{"formula": "Ti3Zn3N(111)", "sg": "Fd-3m", "case": "outermost layer N (out of Zn3N), subsurface Zn", "xc": "r2SCAN", "work function [eV]": 4.20}